1. α-cristobalite SiO2(101) slab bearing 4.9 single silanols (≡Si-OH) per square nanometer of surface, band of the O-C stretch of CH3 bonded to O (mixed with the Hf-O stretch of O bonded to C and Hf; the highest in wavenumber of 3 such; one mode per cell) at the reacting site before the step O-Hf(OMe)3* → O-HfH(OMe)2* + H2C=O (earlier: Hf(OMe)4 monomer binds at O-H and loses OMe as MeOH), 1.6 nm² cell: rev-vdW-DF2 (remark: such values missed their lab check in r2SCAN+rVV10) ω_harm 1174 cm⁻¹
2. the reaction BH2* → BH* + H* on Pt(111): r²SCAN+rVV10//rev-vdW-DF2 (remark: not checked against measurements) reaction energy with each species adsorbed separately -0.69 eV
3. amorphous GeO2 network, reaction Ge-O + NH3 → Ge-NH2 + H-O of one molecule with one Ge-O bond, at one 1.75 Å bond picked for a low transition state, with the attacked Ge bonded to 4 O, and the leaving O to 2 Ge at an angle of 160° to the bond: PBE0-D3(BJ) on r²SCAN+rVV10 geometries (remark: barely checked against measurements; a learned potential made the glass; probably about 0.2 eV too low, to judge by coupled cluster on molecules; the product is barely a minimum) E(TS) − E(free molecule) − E(empty glass) -0.19 eV, activation energy Ea from the lowest-energy pre-reaction state at the bond 0.88 eV
4. Nb in place of one Rh atom 4.5 Å below the stepped Rh(211) surface: rev-vdW-DF2 Nb height above the topmost atoms of the clean surface -4.53 Å, off-site displacement of Nb 0.02 Å, r(Nb–nearest Rh) 2.68 Å, net charge on niobium (Bader partitioning) 1.38 e, largest atomic displacement in the host lattice 0.06 Å